Calculated properties

SiGe (F-43m) with Al on 0.926% of the Ge sites (2.2×10²⁰ cm⁻³), ordered alloy, periodic array of neutral dopants, at the undoped r2SCAN lattice, no spin-orbit coupling | r²SCAN (remark: the same calculation in HSE06 missed its lab check) | m*_h,opt: 0.292 mₑ | ω_p (unscreened): 1.01 eV
zirconium trialuminide (space group I4/mmm), native zirconium interstitial (Zrᵢ), D0₂₃ structure | RPBE (remark: the same calculation in r2SCAN missed its lab check on diffusion in compounds; its lowest form is Zr on Al's site plus Al interstitial; a lower path may exist) | migration energy along the c axis: 4.08 eV | activation enthalpy for diffusion parallel to c, ΔH_f + ΔH_m, at stoichiometry and 300 °C: 7.53 eV | saddle-point energy relative to the unreconstructed defect, along c: 3.95 eV
amorphous InGaZnO4, reaction Ga-O + HF → Ga-F + H-O of one molecule with one Ga-O bond, at one 1.84 Å bond picked as typical, with the attacked Ga bonded to 4 O, and the leaving O to 2 Ga and 2 In at angles of 104°, 121° and 135° to the bond | r2SCAN on r2SCAN+rVV10 geometries (remark: the same calculation in r2SCAN+rVV10 missed its lab check on reaction energies; a learned potential made the glass; other bonds change too; the search is unsure in glasses with a metal; the molecule falls apart with no barrier; the attacked bond doesn't fully break) | energy of the product minus that of the free molecule plus the empty glass: -0.27 eV
gas-phase dissociative ionization e⁻ + MoO2Cl(NMe2) → MoOCl(NMe2) + O⁺ + 2 e⁻ | B2GP-PLYP-D3(BJ)//ωB97X-D3(BJ) (remark: not checked against measurements; a ground state's spin is unsure) | thermochemical onset at 0 K: 20.54 eV
the aqueous cleavage of the Si-N bond of Si(NH2)3-NH2 (a cluster model of silicon nitride) by HF with acetic acid, 3 further explicit waters, etchant at 1 mol/L, its parts already together, associative path | ωB97M-V/SMD//B3LYP-D4 (remark: this method missed its lab check; ωB97M-V's Si-N barriers are far below those from measured etch rates) | ΔG‡(25 °C, largest rise from reactants or any earlier minimum, incl. off-path): 39.4 kJ mol⁻¹ | lg(k/s⁻¹) per bond from Eyring theory at 25 °C and c(preassociated etchant) = 1 mol/L: 5.9
AlN (wurtzite), In content 12.5% and La content 12.5% of cation sites, zero stress, single Al₃₆In₆La₆N₄₈ SQS, monodomain state | r²SCAN (remark: not checked against measurements) | piezoelectric stress constant e33: 1.50 C/m² | piezoelectric stress constant e31: -0.59 C/m² | piezoelectric stress constant e15: -0.50 C/m² | effective thin-film piezoelectric coefficient e31,f: -1.13 C/m²
NiAl(110) (clean surface), surface Ni atom (bonded to 6 Al and 3 Ni, and to N of the adsorbate; level with the adsorbate-free surface's top heavy atom) beside reacted N2O (split into N2 (on Ni) and O (on Al and Ni)), θ = 1.08 nm⁻² | r2SCAN+rVV10 (remark: other products may be lower) | shortest Ni–Al bond: 2.41 Å | largest bonded Ni–Al distance: 2.67 Å | shortest Ni–Ni bond length: 2.78 Å | d_max(Ni–Ni): 2.90 Å | Ni–N bond length to the adsorbate: 1.84 Å
amorphous In-Ga oxide (In:Ga = 3:1), O atom (bonded to 2 In and 1 Ga; 3.38 Å from the defect) at interstitial H (charge -1; as H on metal; nearest metals In at 1.7 Å, Ga at 2.3 Å, In at 3.0 Å, Ga at 3.2 Å and Ga at 3.2 Å) | LAK on r2SCAN geometries (remark: such values missed their lab check; a learned potential made the glass; the structure isn't a minimum in HSE06; usually not the lowest form at this charge; includes a lasting rearrangement of the glass) | electric quadrupole coupling constant C_Q of the O-17 nucleus: 5.33 MHz
3C-silicon carbide (space group F-43m), pair made of oxygen replacing carbon and a missing silicon atom (OC–VSi), 3C polytype, charge +1, spin 3/2, about C3v symmetry, nucleus: Si with 4 C at 1.88 to 1.89 Å, 4.6 Å from the atom with the most spin, mean of 3 alike | HSE (remark: a state with opposed spins is lower; not HSE06's ground state; the isotropic part lacks core polarization) | ²⁹Si isotropic hyperfine coupling constant: -2.03 MHz | axial spin-dipolar term b of the ²⁹Si A-tensor (A∥ = a_iso + 2b): -0.46 MHz
(111) SrTiO₃/SrSnO₃ perovskite SL, layers alternately 3 and 1 cation planes thick, unstressed cell, SG C2/m | DD-PBE0 on r2SCAN+rVV10 geometries (remark: not checked against measurements) | calculated band gap E_g: 4.08 eV
gas-phase ion-pair formation e⁻ + TaEt → Ta⁺ + C2H5⁻ + e⁻ | PBE0-D3(BJ)//ωB97X-D3(BJ) (remark: not checked against measurements; an atom's spin-orbit lowering may be too small) | thermochemical onset at 0 K: 10.12 eV
single Ru adatom at a type-A step edge (square microfacet) of Ru(0001) with every third edge atom replaced by Ag | GGA-PBEsol (remark: the adatom is metastable, as it's lower once it enters or rearranges the surface; the added element's arrangement is assumed) | distance to the nearest Ru atom at the step's foot: 2.45 Å | Bader charge at the step's foot: -0.03 e | magnitude of the Hirshfeld-partitioned spin moment at the step foot: 0.00 Bohr magnetons
gas-phase reaction SiF4(py) → SiF4 + pyridine, py: pyridine | PBE0-D3(BJ) (remark: not checked against measurements) | bond dissociation enthalpy, ΔH_298: 40.2 kJ mol⁻¹ | ΔS_rxn at 298 K and 1 bar: 148 J/(mol K)
monoclinic (P21/c) Hf₀.₅Zr₀.₅O₂ with Y on 12.5% and Ge on 6.25% of cation sites and compensating vacancies on 3.12% of O sites, zero external stress, random alloy modelled by one Hf₁₃Zr₁₃Y₄Ge₂O₆₂ SQS | r2SCAN+rVV10 | average QTAIM atomic charge of Y: 2.24 e | average QTAIM atomic charge of Hf: 2.71 e | average QTAIM atomic charge of Zr: 2.68 e | average QTAIM atomic charge of Ge: 2.50 e | average QTAIM atomic charge of O: -1.36 e
Si(001)/SiO₂/Hf₀.₅Zr₀.₅O₂ stack, O atom (bonded to 2 Si at 1.62 to 1.64 Å with an angle of 142°; 2.6 Å into the amorphous SiO2 from the Si/SiO2 interface at the channel's lower face) in a stack | r2SCAN ΔSCF on HSE06 geometries (remark: atoms' shifts narrowly missed their lab check; one small model of the interface) | ΔBE(O 1s) vs. the interior mean of the a-SiO₂ on the channel's top surface: -0.30 eV
gas-phase reaction Si(OH)2 → Si(OH) + OH | ωB97M-V//PBE0-D3(BJ) (remark: not checked against measurements) | bond dissociation enthalpy, ΔH_298: 530.0 kJ mol⁻¹ | Gibbs free energy of reaction at 298 K and 1 bar: 485 kJ mol⁻¹ | Gibbs free energy of reaction at 500 K and 1 bar: 454 kJ mol⁻¹ | Gibbs free energy of reaction at 700 K and 1 bar: 423 kJ mol⁻¹
a free-standing (101) film of 6 cation layers cut from polar orthorhombic (Pca21) Hf0.5Zr0.5O2, polar axis c, Hf and Zr in alternate planes, with 1 × (OH⁻ added on the positive face and H⁺ added on the negative face) per 37 Å² cell | HSE06 on r2SCAN+rVV10 geometries (remark: this method missed its lab check; sensitive to the arrangement of H; the k-mesh can miss a band edge) | ionization energy from the bulk VBM at the positive polar surface: 6.99 eV | ionisation energy from the bulk band edge (polarisation's negative face): 6.90 eV
methyl-functionalized amorphous SiO₂ (model of SiOCH) with 2.8 Si-CH₃/nm² and 1.4 OH/nm², inhibitor layer of (3-aminopropyl)triethoxysilane (bound by APTES + H* → SiC7H18NO2* + C2H6O), 1.45 nm² surface unit cell | ωB97M-V//r2SCAN+rVV10 (remark: r2SCAN+rVV10 missed its lab check on layers' densities and losses; another form might fill its gaps; one patch of a glass that a learned potential made; the slab may have a lower form; this layer may not form) | coverage-dependent reaction energy per added molecule (0 to 0.7 molecules per nm²): -1.01 eV | coverage-dependent reaction energy per added molecule (0.7 to 1.4 molecules per nm²): 0.34 eV
clean (10-10)-oriented InN surface, reaction Ga (adatom) + In (top layer) → Ga (top layer) + In (adatom) (an adatom's exchange into the top layer), surface cell area 1.61 nm² | transition-state theory on HSE06-D3(BJ)//r2SCAN+rVV10 (remark: not checked against measurements; its electronic state is in doubt) | log10 of the rate coefficient for crossing the barrier, in s⁻¹, at 400 °C: 3.5 | log10 of the rate coefficient for crossing the barrier, in s⁻¹, at 550 °C: 5.0 | log10 of the rate coefficient for crossing the barrier, in s⁻¹, at 700 °C: 6.1
single Mo-for-Nb substitution 1.2 Å under the terminating Si plane of NbSi₂(10-12) | BEEF-vdW on rescaled rev-vdW-DF2 geometries (remark: the same calculation in rev-vdW-DF2 missed its lab check on pure metals) | E_f(Mo_Nb) with respect to solid Mo and Nb: 0.27 eV | energy of the impurity at this site relative to the same kind of site 4.1 Å deep (negative means more stable here): -0.03 eV
pair of neutral Ag and W atoms in vacuum, state: lowest found, energy reference: free atoms | scalar-relativistic r2SCAN (remark: not checked against measurements; lacks spin-orbit coupling, which matters here) | interatomic potential at 1.1 Å: 155.9 eV | interatomic potential at 1.2 Å: 98.99 eV | interatomic potential at 1.3 Å: 63.47 eV | interatomic potential at 1.4 Å: 40.98 eV | interatomic potential at 1.5 Å: 26.24 eV | interatomic potential at 1.6 Å: 16.59 eV
monoclinic HfO2 (space group P21/c), In on Hf's site, charge 0, spin 1/2, about C1 symmetry, nucleus: O with 3 Hf at 2.16 to 2.25 Å and 1 In at 2.22 Å, 2.62 Å from the atom with the most spin | r2SCAN on HSE06 geometries (remark: a lower, rearranged state exists) | eQV_zz/h at the ¹⁷O nucleus: -1.25 MHz | atomic spin population (Voronoi partitioning): 0.023 electrons
diamond cubic Si (space group Fd-3m), Al on Si's site next to interstitial C, charge 0, spin 1/2, about C2v symmetry, nucleus: Si with 1 C at 1.82 Å and 3 Si at 2.33 to 2.46 Å, 1.82 Å from the atom with the most spin, mean of 2 alike | HSE (remark: the isotropic part lacks core polarization) | ²⁹Si isotropic hyperfine coupling constant: 32.5 MHz | axial spin-dipolar term b of the ²⁹Si A-tensor (A∥ = a_iso + 2b): -0.53 MHz
amorphous Al2O3 with 7.2 OH per nm², reaction C6H5S* + H2 → PhSH + H* at a full inhibitor layer of benzenethiol (bound by PhSH + OH* → C6H5S* + H2O; 2.7 per nm²), 1.11 nm² cell, gas at 10 Pa | transition-state theory on rev-vdW-DF2//r2SCAN+rVV10 (remark: r2SCAN+rVV10 missed its lab check on layers' densities and losses; a higher saddle may lie on the way; includes a surface proton's move; one patch of a glass that a learned potential made; other bonds change too; the reference surface relaxed to a lower form; the slab has a lower form) | Arrhenius activation energy of the surface reaction starting from the adsorbed state at 250 °C: 1.33 eV | decadic logarithm of the rate coefficient in s⁻¹ for reaction out of the adsorbed state at 250 °C: -1.8
cerium-doped Pca2_1 ZrO₂ (12.5% of cation sites) with the dopants filling neighbouring cation planes perpendicular to the polar c axis successively, Zr₂₈Ce₄O₆₄ supercell, cell shape and volume relaxed to zero stress | GGA-PBEsol (remark: not checked against measurements) | bulk modulus (Voigt–Reuss–Hill average): 206 GPa | Hill-averaged shear modulus: 93 GPa
otherwise H-covered Si(110), reaction AsH3(g) → AsH2* + H* (dissociative adsorption; AsH2 goes to the Si atom and H to the Ge atom) at two bonded surface atoms (bare Si and bare Ge), 1.25 nm² cell | HSE06-D3(BJ)//r2SCAN+rVV10 (remark: not checked against measurements) | adsorption energy before reaction (negative if bound): -0.98 eV | energy of reaction, from isolated reactants to product: -2.25 eV
addition WOCl₄(g) + SiH₄(g) → W(SiH₃)(OH)Cl₄(g) | PBE0-D3(BJ)//ωB97X-D3(BJ) (remark: not checked against measurements; a species has a lower, rearranged form) | enthalpy of reaction at 298 K: 54.9 kJ mol⁻¹
antipolar orthorhombic (Pbca) ZrO₂ doped with 6.25 cat.% Y, charge-compensated by oxygen vacancies on 1.56% of the O sites, ε_xx = ε_yy = -1% referred to the polar phase's (111) plane, this phase's own lowest-energy orientation, one SQS realization, Zr₃₀Y₂O₆₃ | r2SCAN+rVV10 | average QTAIM atomic charge of Y: 2.23 e | average QTAIM atomic charge of Zr: 2.69 e | average QTAIM atomic charge of O: -1.35 e
dissociation of adsorbed AlHCl₂ into adsorbed AlHCl and Cl on Ni(111) | r2SCAN+rVV10//rev-vdW-DF2 (remark: the same calculation in rev-vdW-DF2 missed its lab check; DFT didn't follow the whole path) | activation energy from the adsorbed reactant: 0.01 eV | apparent activation barrier, referenced to the gas-phase reactant: -2.12 eV
amorphous Si₃N₄ with surface densities of 4.3 NH₂ and 4.3 NH per nm², reaction triazole → C2H2N3* + H* (by N-H scission, opening one of the surface's Si-N bonds; triazole = 1,2,4-triazole), surface cell area 1.16 nm², p = 10 Pa | transition-state theory on ωB97M-V//r2SCAN+rVV10 (remark: r2SCAN+rVV10 missed its lab check on sticking probabilities; a lower path may exist; an unconfirmed saddle; its edge-sharing tetrahedra may be unusually reactive; one patch of a glass that a learned potential made; the product can fall back, so it assumes a further step that takes 1 s; the slab has a lower form; with estimated vibrations) | log10 of the site-normalized net reaction rate in s⁻¹ at 150 °C, with competing channels neglected: -3.0 | log10 of the site-normalized net reaction rate in s⁻¹ at 250 °C, with competing channels neglected: -5.0 | log10 of the site-normalized net reaction rate in s⁻¹ at 350 °C, with competing channels neglected: -6.4 | log10 of the site-normalized net reaction rate in s⁻¹ at 450 °C, with competing channels neglected: -7.4
hydrogen diffusion from below toward the Cu(111) surface, H areal density 2.0 nm⁻², from the energetically preferred site 2.15–4.3 Å below the surface to that in the top 2.15 Å | BEEF-vdW on rescaled rev-vdW-DF2 geometries | overall activation barrier E_a (not ZPE-corrected): 0.31 eV
amorphous 1:3:2 indium-gallium-zinc oxide, Zn atom (neighbours O at 2.00, 2.06, 2.13 and 2.17 Å; H at 1.85 Å; nearest metal Ga at 3.01 Å; 1.85 Å from the defect) at interstitial H (charge 0; as H on metal; nearest metals Zn at 1.9 Å, Zn at 2.5 Å, Ga at 2.5 Å, Zn at 2.7 Å and Ga at 3.0 Å) | r²SCAN (remark: a learned potential made the glass; the structure isn't a minimum in HSE06; this form is never the stable one in HSE06) | s-channel spin population in the atom's projector augmented-wave sphere: -0.004 electrons | n_p↑ − n_p↓ within the atomic PAW sphere: 0.013 electrons | d contribution to the atomic spin moment inside the PAW sphere: 0.047 electrons